Simulation summary

When the reaction Co(tmeda)Cl2* → Co(CH3N(CH2)CH2CH2N(CH3)CH3)Cl2* + H* on Co/Si-terminated CoSi(100) precovered with 6.4 Cl per nm² (1.56 nm² cell, tmeda: tetramethylethylenediamine) is calculated with harmonic transition-state theory on optB88-vdW//rev-vdW-DF2 (remark: the same calculation in rev-vdW-DF2 missed its lab check on clean surfaces' barriers; the barrier may be too low, as DFT didn't follow the whole path; may be too fast, as any rise to the separated fragments isn't counted), the log10(kf/s⁻¹) at 200 °C is 0.3, the log10(kf/s⁻¹) at 300 °C is 2.7 and the log10(kf/s⁻¹) at 400 °C is 4.3.
When the dissociation step *(CH₃)₂NNH₂ → *N(CH₃)₂ + *NH₂ on I/Mo(110) with 5.3 I atoms per nm² already on the surface (A = 1.12 nm²) is calculated with harmonic transition-state theory on r2SCAN+rVV10//rev-vdW-DF2 (remark: the same calculation in rev-vdW-DF2 missed its lab check on clean surfaces' barriers; the barrier may be too high, as the path starts above the reactants' lowest state; the layer rearranges into a higher form than its reference, and a lower one may exist; may be too fast, as any rise to the separated fragments isn't counted), the log10(kf/s⁻¹) at 200 °C is 3.3, the log10(kf/s⁻¹) at 300 °C is 4.9 and the log10(kf/s⁻¹) at 400 °C is 6.0.
When the reaction C2H6* → C2H5* + H* on Ir(100) is calculated with harmonic transition-state theory on optB88-vdW//rev-vdW-DF2 (remark: the same calculation in rev-vdW-DF2 missed its lab check on barriers), the log10(kf/s⁻¹) at 200 °C is 8.5, the log10(kf/s⁻¹) at 300 °C is 9.0, the log10(kf/s⁻¹) at 400 °C is 9.4, the log10(k_rev/s⁻¹) at 300 °C, per site at unit coverages is 6.4 and the log10 of the reactive uptake coefficient per gas-surface collision at T = 300 °C is -2.1.
When the reaction Cu(hfac)(vtms)* + H* → Cu(vtms)* + Hhfac* on Cu(111) (Hhfac: hexafluoroacetylacetone (enol), hfac: hexafluoroacetylacetonate, vtms: vinyltrimethylsilane, SiC5H12) is calculated with harmonic transition-state theory on optB88-vdW//rev-vdW-DF2 (remark: the same calculation in rev-vdW-DF2 missed its lab check on barriers; the saddle is only one stage's, and another may be higher; DFT didn't follow the whole path), the 200 °C forward rate constant per site at unit coverages, log10(k/s⁻¹) is 4.1, the 300 °C forward rate constant per site at unit coverages, log10(k/s⁻¹) is 5.7, the 400 °C forward rate constant per site at unit coverages, log10(k/s⁻¹) is 6.9 and the log10(k_rev/s⁻¹) at 300 °C, per site at unit coverages is 10.3.
When the reaction H2O* + Cl* → HCl* + OH* on Al/Ru-terminated RuAl(110) is calculated with harmonic transition-state theory on rev-vdW-DF2 (remark: this method missed its lab check on barriers), the 200 °C forward rate constant per site at unit coverages, log10(k/s⁻¹) is 3.7, the 300 °C forward rate constant per site at unit coverages, log10(k/s⁻¹) is 5.2, the 400 °C forward rate constant per site at unit coverages, log10(k/s⁻¹) is 6.3 and the log10(k_rev/s⁻¹) at 300 °C, per site at unit coverages is 10.8.
We ran harmonic transition-state theory on RPBE//rev-vdW-DF2 on the reaction CH3OH* → CH3O* + H* on Ru(10-15) precovered with 1.8 PhEt per nm² (1.69 nm² cell, PhEt: ethylbenzene) (remark: the reactant is unbound in this method, so this means little) and found that its log10(kf/s⁻¹) at 200 °C is 11.5, its log10(kf/s⁻¹) at 300 °C is 11.7 and its log10(kf/s⁻¹) at 400 °C is 11.8.
When the reaction MoF6* → MoF5* + F* on Si-terminated Mo3Si(110) precovered with 17.7 Mo per nm² (1.35 nm² cell) is calculated with harmonic transition-state theory on RPBE//rev-vdW-DF2 (remark: it may split as it lands; no saddle, as the path falls straight to the products; may be too fast, as any rise to the separated fragments isn't counted), the log10(kf/s⁻¹) at 200 °C is 12.4, the log10(kf/s⁻¹) at 300 °C is 12.5 and the log10(kf/s⁻¹) at 400 °C is 12.5.
We ran harmonic transition-state theory on r2SCAN+rVV10//rev-vdW-DF2 on the reaction ScHCp2* → ScCp2* + H* on Al/Sc-terminated Al3Sc(111) (remark: the same calculation in rev-vdW-DF2 missed its lab check on barriers; an adsorbate's ring lies on the surface, and has nearly left its metal) and found that its log10(kf/s⁻¹) at 200 °C is 11.7, its log10(kf/s⁻¹) at 300 °C is 12.0 and its log10(kf/s⁻¹) at 400 °C is 12.2.
We ran harmonic transition-state theory on RPBE//rev-vdW-DF2 on CH₂CH* dissociation to CH₂* + CH* on Ni₂Al₃(101̄1)-Al and found that its log10(kf/s⁻¹) at 200 °C is 3.0, its log10(kf/s⁻¹) at 300 °C is 5.0, its log10(kf/s⁻¹) at 400 °C is 6.3 and its log10(k_rev/s⁻¹) at 300 °C, per site at unit coverages is -7.0.
We ran harmonic transition-state theory on optB88-vdW//rev-vdW-DF2 on the reaction of adsorbed Ti(CH₃)Cl₃ with adsorbed H to form adsorbed TiCl₃ and adsorbed CH₄ on the Al-terminated (110) facet of Al₃Ti (remark: the same calculation in rev-vdW-DF2 missed its lab check on barriers; the barrier may be far too high, as the path may not begin at the reactant's lowest pose) and found that its 200 °C forward rate constant per site at unit coverages, log10(k/s⁻¹) is 3.4, its 300 °C forward rate constant per site at unit coverages, log10(k/s⁻¹) is 5.2, its 400 °C forward rate constant per site at unit coverages, log10(k/s⁻¹) is 6.5 and its log10(k_rev/s⁻¹) at 300 °C, per site at unit coverages is 1.0.
When the reaction RhCp(CO)2* → RhCp(CO)* + CO* on Rh(211) precovered with 7.9 NH per nm² (A = 1.78 nm²) is calculated with harmonic transition-state theory on r2SCAN+rVV10//rev-vdW-DF2 (remark: the same calculation in rev-vdW-DF2 missed its lab check on clean surfaces' barriers; an adsorbate's ring lies on the surface, and has nearly left its metal; the barrier may be too high, as the path starts above the reactants' lowest state; the slab's lower magnetic state isn't used; may be too fast, as any rise to the separated fragments isn't counted), the log10(kf/s⁻¹) at 200 °C is 1.3, the log10(kf/s⁻¹) at 300 °C is 3.3 and the log10(kf/s⁻¹) at 400 °C is 4.7.
When the decomposition of MoOI* into MoI* and O* over the Mo/Si-terminated (110) facet of MoSi₂ in its tetragonal phase is calculated with harmonic transition-state theory on rev-vdW-DF2 (remark: this method missed its lab check on barriers; the saddle has no imaginary mode on a rigid slab), the log10(kf/s⁻¹) at 200 °C is 0.4, the log10(kf/s⁻¹) at 300 °C is 2.5, the log10(kf/s⁻¹) at 400 °C is 4.0 and the log10(k_rev/s⁻¹) at 300 °C, per site at unit coverages is 9.1.
When the reaction Al(C₂H₅)I₂* → AlI₂* + C₂H₅* on Al-terminated D0₂₃-ZrAl₃(110) is calculated with harmonic transition-state theory on r2SCAN+rVV10//rev-vdW-DF2 (remark: the same calculation in rev-vdW-DF2 missed its lab check on barriers; the saddle has no imaginary mode on a rigid slab), the log10(kf/s⁻¹) at 200 °C is 9.7, the log10(kf/s⁻¹) at 300 °C is 10.1, the log10(kf/s⁻¹) at 400 °C is 10.4, the log10(k_rev/s⁻¹) at 300 °C, per site at unit coverages is 10.8 and the log10 of the reactive uptake coefficient per gas-surface collision at T = 300 °C is 0.0.
We ran harmonic transition-state theory on optB88-vdW//rev-vdW-DF2 on the reaction SiH3CH3* → CH3* + SiH3* on Si-terminated tetragonal WSi2(112) precovered with 12.9 O per nm² (1.24 nm² cell) (remark: the same calculation in rev-vdW-DF2 missed its lab check on clean surfaces' barriers; the surface itself rearranges; the layer rearranges into a higher form than its reference, and a lower one may exist; may include a further rebuilding of the surface) and found that its log10(kf/s⁻¹) at 200 °C is -25.1, its log10(kf/s⁻¹) at 300 °C is -18.6, its log10(kf/s⁻¹) at 400 °C is -14.1, its log10(k_rev/s⁻¹) at 300 °C, per site at unit coverages is -18.5 and its log10 of the reactive sticking coefficient at 300 °C, neglecting site blocking by the layer is -28.8.
We ran harmonic transition-state theory on optB88-vdW//rev-vdW-DF2 on the reaction CoCp(CO)2* → CoCp(CO)* + CO* on Si-terminated CoSi2(111) precovered with 2.0 (Cp) per nm² (A = 1.49 nm²) (remark: the same calculation in rev-vdW-DF2 missed its lab check on clean surfaces' barriers; the layer rearranges into a higher form than its reference, and a lower one may exist; the search may have missed a lower arrangement of the layer; may be too fast, as any rise to the separated fragments isn't counted) and found that its log10(kf/s⁻¹) at 200 °C is 7.0, its log10(kf/s⁻¹) at 300 °C is 8.1, its log10(kf/s⁻¹) at 400 °C is 8.8 and its log10 of the reactive sticking coefficient at 300 °C, neglecting site blocking by the layer is 0.0.
When the reaction CH4* → CH3* + H* on Ru/Si-terminated CsCl-type RuSi(110) precovered with 8.2 CH3 per nm² (A = 0.97 nm²) is calculated with harmonic transition-state theory on RPBE//rev-vdW-DF2 (remark: the surface itself rearranges; the barrier may be too high, as the path starts above the reactants' lowest state; the layer rearranges into a higher form than its reference, and a lower one may exist), the log10(kf/s⁻¹) at 200 °C is -17.8, the log10(kf/s⁻¹) at 300 °C is -13.0 and the log10(kf/s⁻¹) at 400 °C is -9.6.
When the reaction Ni(Me-amd)2* → Ni(CH3NC(CH3)NCH2)(Me-amd)* + H* on Al/Ni-terminated NiAl(110) precovered with 5.5 C2H5 per nm² (1.64 nm² cell, Me-amd: N,N'-dimethylacetamidinate) is calculated with harmonic transition-state theory on RPBE//rev-vdW-DF2 (remark: the layer rearranges into a lower form than its reference; the barrier may be far too high, as the path may not begin at the reactant's lowest pose; counts from the reactant's rearranged layer; the top may be too high, as its layer is in a higher form than the reactant's; the search may have missed a lower arrangement of the layer; getting through the layer probably has a higher barrier; may be too fast, as any rise to the separated fragments isn't counted; the reactant is unbound in this method, so this means little), the log10(kf/s⁻¹) at 200 °C is -42.1, the log10(kf/s⁻¹) at 300 °C is -33.3 and the log10(kf/s⁻¹) at 400 °C is -27.2.
When SiBrCl₂* ⟶ SiBrCl* + Cl* on the Si-terminated ZrSi₂(021) surface (c < a < b) is calculated with harmonic transition-state theory on r2SCAN+rVV10//rev-vdW-DF2 (remark: the same calculation in rev-vdW-DF2 missed its lab check on barriers; the barrier may be too low, as DFT didn't follow the whole path), the log10(kf/s⁻¹) at 200 °C is 8.1, the log10(kf/s⁻¹) at 300 °C is 8.8, the log10(kf/s⁻¹) at 400 °C is 9.4 and the log10(k_rev/s⁻¹) at 300 °C, per site at unit coverages is 2.3.
When the reaction cyclo[C(CH₃)(NCH₃)N(CH₃)SiH₂]* → cyclo[C(CH₃)(NCH₃)N(CH₃)SiH]* + H* on Ni/Si-terminated NiSi(010) (axes b < a < c) is calculated with harmonic transition-state theory on RPBE//rev-vdW-DF2 (remark: a bond is so stretched that an adsorbate may be little more than its pieces; no saddle, as the path falls straight to the products), the log10(kf/s⁻¹) at 200 °C is 13.0, the log10(kf/s⁻¹) at 300 °C is 13.1 and the log10(kf/s⁻¹) at 400 °C is 13.1.
When the reaction Cu(hfac)(cod)* → Cu(cod)* + hfac* on Al-terminated θ-CuAl2(001) precovered with 21.9 Cu per nm² (1.83 nm² cell, cod: 1,5-cyclooctadiene, hfac: hexafluoroacetylacetonate) is calculated with harmonic transition-state theory on optB88-vdW//rev-vdW-DF2 (remark: the same calculation in rev-vdW-DF2 missed its lab check on clean surfaces' barriers; the surface itself rearranges; the layer rearranges into a lower form than its reference; an adsorbed state may be short-lived; it may split as it lands; the saddle has no imaginary mode on a rigid slab; counts from the reactant's rearranged layer; the layer is metastable; an earlier saddle may be higher; may be too fast, as any rise to the separated fragments isn't counted), the log10(kf/s⁻¹) at 200 °C is 10.3, the log10(kf/s⁻¹) at 300 °C is 10.6 and the log10(kf/s⁻¹) at 400 °C is 10.8.
We ran harmonic transition-state theory on r2SCAN+rVV10//rev-vdW-DF2 on CHCHCHCHCHCH(ads) → CHCHCHCHCCH(ads) + H(ads) on the W(110) surface (remark: the same calculation in rev-vdW-DF2 missed its lab check on barriers) and found that its log10(kf/s⁻¹) at 200 °C is 12.2, its log10(kf/s⁻¹) at 300 °C is 12.3, its log10(kf/s⁻¹) at 400 °C is 12.4 and its log10(k_rev/s⁻¹) at 300 °C, per site at unit coverages is 2.1.
We ran harmonic transition-state theory on rev-vdW-DF2 on PH₃* → PH₂* + H* on the Si-terminated Mo₅Si₃(110) surface (remark: this method missed its lab check on barriers) and found that its log10(kf/s⁻¹) at 200 °C is 12.8, its log10(kf/s⁻¹) at 300 °C is 12.8, its log10(kf/s⁻¹) at 400 °C is 12.8, its log10(k_rev/s⁻¹) at 300 °C, per site at unit coverages is 4.4 and its log10 of the reactive uptake coefficient per gas-surface collision at T = 300 °C is 0.0.
We ran harmonic transition-state theory on r2SCAN+rVV10//rev-vdW-DF2 on the SiH₂I–I bond-breaking step SiH₂I₂* → SiH₂I* + I* on Si-terminated NbSi₂(101̄2) with 7.8 CH₃O nm⁻² preadsorbed (A = 1.53 nm²) (remark: the same calculation in rev-vdW-DF2 missed its lab check on clean surfaces' barriers; the surface itself rearranges; it may split as it lands; the saddle has no imaginary mode on a rigid slab; the layer rearranges into a higher form than its reference, and a lower one may exist) and found that its log10(kf/s⁻¹) at 200 °C is -19.0, its log10(kf/s⁻¹) at 300 °C is -13.8 and its log10(kf/s⁻¹) at 400 °C is -10.1.
We ran harmonic transition-state theory on optB88-vdW//rev-vdW-DF2 on Ti(CH₃)Cl₂* dissociation into Ti(CH₃)Cl* and Cl* on the Si-terminated C49-TiSi₂(021) surface (a < c < b) (remark: the same calculation in rev-vdW-DF2 missed its lab check on barriers; the surface itself rearranges; the saddle has no imaginary mode on a rigid slab; the barrier may be far too high, as the path may not begin at the reactant's lowest pose; the saddle is mainly another motion than the bond's breaking) and found that its log10(kf/s⁻¹) at 200 °C is 6.1, its log10(kf/s⁻¹) at 300 °C is 7.2 and its log10(kf/s⁻¹) at 400 °C is 8.0.